Calculations on a Si atom (bonded to 2 H and 2 N, and to O of the surface) of intact adsorbed SiH2(NEt2)2 on clean (100) surface of MgO (coverage 0.57 per nm²) with r2SCAN on r2SCAN+rVV10 geometries yield a Bader charge on Si in the ground state of 2.96 e, a Q_Bader of Si (final state, incl. core-hole charge) of 2.53 e and a core-hole-induced increase in the adsorbate's Bader electron count (overestimates CT) of 0.27.

With r2SCAN on r2SCAN+rVV10 geometries, we obtain for a Si atom (bonded to H and 3 Cl, and to O of the surface) of intact adsorbed SiHCl3 on hydroxylated anatase TiO₂(001) surface (4.7 terminal OH/nm²) (coverage 0.78 per nm²) (remark: the real surface's full reconstruction is left out) a Bader charge on Si in the ground state of 2.87 e, a Q_Bader of Si (final state, incl. core-hole charge) of 2.37 e and a core-hole-induced increase in the adsorbate's Bader electron count (overestimates CT) of 0.32.

With r2SCAN on r2SCAN+rVV10 geometries, we obtain for a Si atom (bonded to 4 O, and to N of the surface) of intact adsorbed Si(OEt)4 on bare cubic TaN(100), distorted (coverage 0.65 per nm²) (remark: the thin slab distorts; the surface is metastable, as it has a lower form) a Bader charge on Si in the ground state of 3.13 e.

Calculations on a C–Mg defect pair (C_Si–Mg_Si) in 4H-SiC (4H polytype, charge -2, on the Si site with 4 C at 1.88 to 1.89 Å) with DFT (r2SCAN) yield an average Bader charge of 2 Si atoms 3.4 Å from the defect center of 2.72 e, a QTAIM charge of a single C atom 3.5 Å away from the defect centre of -2.76 e, an average Bader charge of 2 Si atoms 4.0 Å from the defect center of 2.70 e, an average Bader charge of 2 Si atoms 4.1 Å from the defect center of 2.74 e and a QTAIM charge of a single Si atom 4.5 Å away from the defect centre of 2.72 e.

With r2SCAN on r2SCAN+rVV10 geometries, we obtain for a Si atom (bonded to 3 N and C) of intact adsorbed SiMe(NMe2)3 on adsorbate-free Cu(111) (coverage 1.14 per nm²) (remark: the hole is probably overscreened in this small cell) a Q_Bader of Si (final state, incl. core-hole charge) of 2.59 e and a core-hole-induced increase in the adsorbate's Bader electron count (overestimates CT) of 0.43.

With r2SCAN on r2SCAN+rVV10 geometries, we obtain for a Si atom (bonded to 3 H and N) of intact adsorbed SiH3(NMe2) on pristine CoSi₂(111) terminated by a complete Si–Co–Si triple layer (coverage 0.91 per nm²) (remark: at best metastable, as a reacted form is lower) a Bader charge on Si in the ground state of 2.69 e, a Q_Bader of Si (final state, incl. core-hole charge) of 1.81 e and a core-hole-induced increase in the adsorbate's Bader electron count (overestimates CT) of 0.50.

With r2SCAN on r2SCAN+rVV10 geometries, we obtain for a surface Si atom (bonded to Si and 2 Ge, and to Si of the adsorbate; 1.6 Å below the adsorbate-free surface's top heavy atom) beside reacted Si2H6 (split into SiH3 (on Si) and H4OSi (with OH from the slab, with no bond to the surface)) on dimerized (100) face of Si₀.₅Ge₀.₅, each dimer carrying OH on its silicon atom and H on its germanium atom, with the OH groups zigzagging from side to side along the row (coverage 0.82 per nm²) (remark: one random arrangement of the alloy; other products may be lower) a Bader charge on Si in the ground state of 0.20 e and a Q_Bader of Si (final state, incl. core-hole charge) of -1.10 e.

With r2SCAN on r2SCAN+rVV10 geometries, we obtain for a Si atom (in Cl3Si; bonded to 3 Cl, and to N of the surface) of the adsorbed product of the step N-H* + SiCl4 → N-SiCl3* + HCl on fully NH-covered TiN(111), with NH on the N sites that continue the bulk lattice (coverage 1.08 per nm²) (remark: an idealized termination; the product may have lower forms) a Bader charge on Si in the ground state of 2.90 e, a Q_Bader of Si (final state, incl. core-hole charge) of 2.21 e and a core-hole-induced increase in the adsorbate's Bader electron count (overestimates CT) of 0.94.

With r2SCAN on r2SCAN+rVV10 geometries, we obtain for a surface Si atom (bonded to Si and 4 Ti, and to Zr of the adsorbate; level with the adsorbate-free surface's top heavy atom; one of 2 alike) beside reacted ZrCp(NMe2)3 (split into C9H17N2Zr (on Si and Ti) and C2H6N (on Ti)) on clean C54 TiSi₂(001) surface (coverage 0.64 per nm²) (remark: the thin slab distorts; the surface is metastable, as it has a lower form; other products may be lower) a Bader charge on Si in the ground state of -0.73 e, a Q_Bader of Si (final state, incl. core-hole charge) of -1.16 e and a range of initial-state Si 2p3/2 core-level shifts among like atoms (max − min) of 0.07 eV.

Calculations on a Nb–Si defect pair (Nb_Zr–Si_Zr) in m-ZrO₂ (charge +1, atom: Si with 4 O at 1.64 to 1.71 Å, part of the defect) with DFT (r2SCAN) yield a ground-state Bader charge of Si of 3.16 e.

With DFT (r2SCAN), we obtain for a F–Si defect pair (F_O–Si_Hf) in HfSiO₄ (space group #141) (charge -1, atom: Si with 3 O at 1.83 to 1.96 Å, part of the defect) a ground-state Bader charge of Si of 1.77 e and a Bader charge difference Δq of Si (defective minus pristine crystal) of -1.42 e.

Calculations on a N–Si defect pair (N_O–Si_Al) in α-Al₂O₃ (charge -2, atom: Si with 1 N at 1.69 Å and 2 O at 1.76 Å, part of the defect) with DFT (r2SCAN) yield a ground-state Bader charge of Si of 1.72 e.

With r2SCAN on r2SCAN+rVV10 geometries, we obtain for a Si atom (bonded to 4 Br, and to Ir of the surface) of intact adsorbed SiBr4 on bare Ir(111) (coverage 0.98 per nm²) (remark: at best metastable, as a reacted form is lower) a Bader charge on Si in the ground state of 1.73 e, a Q_Bader of Si (final state, incl. core-hole charge) of 0.80 e and a core-hole-induced increase in the adsorbate's Bader electron count (overestimates CT) of 1.16.

With r2SCAN on r2SCAN+rVV10 geometries, we obtain for a Si atom (bonded to 3 O and C) of intact adsorbed Si(nPr)(OMe)3 on (2×2)-O/Ru(0001) (0.25 ML, hcp hollow) (coverage 0.57 per nm²) a Bader charge on Si in the ground state of 3.07 e, a Q_Bader of Si (final state, incl. core-hole charge) of 2.87 e and a core-hole-induced increase in the adsorbate's Bader electron count (overestimates CT) of 0.32.

With r2SCAN on r2SCAN+rVV10 geometries, we obtain for a Si atom (in SiH2; bonded to 2 H, and to 2 Pt of the surface) of the adsorbed product of the step SiH2Cl* → SiH2* + Cl* (earlier: SiH2Cl2 dissociates at its bond to Cl) on adsorbate-free Pt(111) (coverage 0.94 per nm²) (remark: the program warned about the relaxation's electronic state; the product may have lower forms) a Bader charge on Si in the ground state of 2.31 e, a Q_Bader of Si (final state, incl. core-hole charge) of 1.06 e and a core-hole-induced increase in the adsorbate's Bader electron count (overestimates CT) of 1.64.

Calculations on Si at the vanadium position in V₂N (space group #162) with DFT (r2SCAN) yield a Si Bader charge of 0.54 e, an atomic magnetic moment of silicon of 0 Bohr magnetons, a relaxation volume ΔV_rel of -0.3 Å3, a shortest Si-N interatomic distance of 2.05 Å and a shortest Si-V interatomic distance of 2.62 Å.